{"formula": "polar orthorhombic (Pca21) Hf0.5Zr0.5O2 with Te on 6.25% of the cation sites", "case": "0 GPa, Hf15Zr15Te2O64 quasirandom supercell, single configuration, single domain, 1-axis on the long axis, 3-axis on the polarization vector as defined from cubic fluorite", "xc": "hybrid DFT (HSE06)", "remark": "not checked against measurements", "second-order elastic constant C11 [GPa]": 344, "second-order elastic constant C22 [GPa]": 383, "second-order elastic constant C33 [GPa]": 380, "second-order elastic constant C23 [GPa]": 124, "second-order elastic constant C13 [GPa]": 101, "second-order elastic constant C12 [GPa]": 134}
{"formula": "gaseous SiBr3CH2CH3", "xc": "ωB97X-D3(BJ)", "dipole moment μ [D]": 2.09}
{"formula": "the gas-phase ion-pair formation e⁻ + (COF)2 → OCFCO⁺ + F⁻ + e⁻", "case": "parent molecule: oxalyl fluoride", "xc": "CCSD(T)//ωB97X-D3(BJ)", "remark": "not checked against measurements", "0 K thermochemical threshold energy [eV]": 10.29}
{"formula": "thermal Ru ALD on Ru(0001) using sequential pulses of CpRu(CO)2Et, O3 and H2", "case": "doses: 10 Pa for 2 s then 100 Pa for 10 s then 100 Pa for 10 s, with 5 s purges", "xc": "a mean-field microkinetic model on rev-vdW-DF2 (worse than guessing on published processes)", "remark": "this model missed its lab check; the model has no sink for the precursor's carbon, so any that stays limits growth; self-limited growth", "net number of Ru atoms deposited per unit area per cycle at 300 °C [atoms/nm²]": 2.8, "net number of Ru atoms deposited per unit area per cycle at 400 °C [atoms/nm²]": 2.8}
{"formula": "an isolated pair of neutral Zn and Hf atoms", "case": "lowest electronic state found", "xc": "scalar-relativistic r2SCAN", "highest occupied molecular orbital (HOMO) energy at r = 0.35 Å [eV]": -5.78, "highest occupied molecular orbital (HOMO) energy at r = 0.4 Å [eV]": -7.40, "highest occupied molecular orbital (HOMO) energy at r = 0.45 Å [eV]": -6.37, "highest occupied molecular orbital (HOMO) energy at r = 0.5 Å [eV]": -5.53, "highest occupied molecular orbital (HOMO) energy at r = 0.6 Å [eV]": -4.21, "highest occupied molecular orbital (HOMO) energy at r = 0.7 Å [eV]": -4.69}
{"formula": "SiHCl3 on unpassivated amorphous InGaZnO4", "case": "molecular adsorption, coverage 0.86 nm⁻²", "xc": "r2SCAN+rVV10", "remark": "partly dissociated, with a bond stretched by over 18%; one small patch, and a learned potential made the glass; at best metastable, as a reacted form is lower in r2SCAN+rVV10", "net Bader charge of the adsorbate [e]": 0.28, "VL shift upon adsorption [eV]": 0.00}
{"formula": "vitreous Y2Si2O7", "case": "reaction Si-O + H2O → Si-OH + H-O of one molecule with one Si-O bond, mean of representative bonds, n = 3", "xc": "r2SCAN+rVV10", "remark": "this method missed its lab check on reaction energies; a learned potential made the glass; the search is unsure in glasses with a metal; many such bonds gave no path; at some sites the attacked bond doesn't fully break", "reaction energy relative to the gas-phase molecule and the pristine glass (negative = exothermic) [eV]": 0.65}
{"formula": "single gas-phase pair of neutral Mn and Rh atoms", "case": "lowest state found, φ defined by V(r) = (Z_1Z_2e²/4πε_0r)φ(r)", "xc": "scalar-relativistic r2SCAN", "remark": "not checked against measurements", "φ(r = 2 Å)": -0.000232}